{"compound": "Ba2CuGe3", "space_group": "Fmmm", "system": "neutral Ba vacancy (next to 4 Cu and 8 Ge), 24-atom cell", "method": "r2SCAN", "density of states within about 0.4 eV of the Fermi level [states/eV per atom]": 0.392}
{"compound": "Pt4Ag2Se3S3", "space_group": "P3m1", "method": "PET-OMat-S+D3(BJ) (machine-learned potential)", "formation energy [eV/atom]": -0.33}
{"compound": "ordered Sn0.375Si0.125Ge0.5", "space_group": "Amm2", "method": "LDA", "density of states within about 0.4 eV of the Fermi level [states/eV per atom]": 0.099}
{"compound": "ScCoP", "space_group": "Pnma", "method": "MACE-MPA-0 (machine-learned potential)", "formation energy [eV/atom]": -1.18}
{"compound": "U2BiN2", "space_group": "I4/mmm", "method": "HSE06", "computed band gap [eV]": 0.00}
{"compound": "ZrSn3S7Se", "space_group": "Pm", "system": "sheet, 1 layer", "method": "MACE-MPA-0+D3(BJ) (machine-learned potential)", "cleavage energy [J/m2]": 0.39}
{"compound": "Co2AlSi", "space_group": "Fm-3m", "system": "(110) surface, 3.9 Å film", "method": "PET-OMat-S (machine-learned potential)", "surface energy [J/m2]": 1.60}
{"compound": "In5Ga3P3As5", "space_group": "Pmm2", "system": "neutral V(In) center (next to 2 As and 2 P), pure-element reservoirs, 32-atom supercell", "method": "MACE-MPA-0 (machine-learned potential)", "formation energy [eV]": 2.29}
{"compound": "UNi4Zn", "space_group": "F-43m", "system": "neutral V(Zn) center, pure-element reservoirs, 24-atom supercell", "method": "r2SCAN", "formation energy [eV]": 1.34}
{"compound": "(100)-oriented Cs2TiClBr5 surface", "space_group": "I4mm", "system": "3.7 Å thick film", "method": "HISS+SOC", "ionization energy [eV]": 7.40}
{"compound": "Mg4PdZn2", "system": "thin film exposing the (0001) face, slab thickness of about 7 Å, surface indexed in the ordered cell", "method": "BEEF-vdW", "work function [eV]": 3.65}
{"compound": "VRu3", "space_group": "P63/mmc", "system": "(10-10) surface, 4.7 Å film", "method": "PBEsol", "surface energy [J/m2]": 2.80}
{"compound": "(110)-oriented TiCu2Ga surface", "space_group": "Fm-3m", "system": "6.3 Å thick film", "method": "MACE-MPA-0 (machine-learned potential)", "surface energy [J/m2]": 1.50}
{"compound": "2H-WTe2", "space_group": "P63/mmc", "system": "Cl substituting for Te, 1 in 16", "method": "r2SCAN+rVV10", "substitution energy [eV]": -0.16}
{"compound": "FeCo2NiPd", "space_group": "P-1", "method": "EAM (force field)", "transverse speed of sound in a polycrystal [km/s]": 2.351, "elastic Debye temperature [K]": 343.6}
{"compound": "(11-20)-oriented CsRhSe2 surface", "space_group": "R3m", "system": "7.8 Å thick film", "method": "PBEsol", "surface energy [J/m2]": 0.52}